First-principles data

When the reaction Si-H + HF → Si-F + H2 of one molecule with one Si-H bond in hydrogenated amorphous SiC with 42 atomic percent hydrogen (simulated as Si40C44H60) (r(Si–H) = 1.5 Å, one bond selected for low E_product, attacked Si CN = 1 (H) + 3 (C), leaving H CN = 1 (Si)) is calculated with r2SCAN+rVV10 (remark: not checked against measurements; the glass is a bond-switching model), the insertion energy of the intact molecule from the gas phase to a site beside the bond in the empty glass is -0.45 eV. When the reaction Si-O + H2 → Si-H + H-O of one molecule with one Si-O bond in amorphous porous organosilicate (SiCOH) with a 2:3 molar ratio of methyl groups to silicon (Si27C18O45H54 structural model) (attack at Si bearing 3 O and 1 C, leaving O 2-fold coordinated by Si with a 128° bond angle, one 1.64 Å bond chosen for low TS and product energies) is calculated with r2SCAN+rVV10 (remark: not checked against measurements; the glass is a bond-switching model), the insertion energy of the intact molecule from the gas phase to a site beside the bond in the empty glass is 0.07 eV.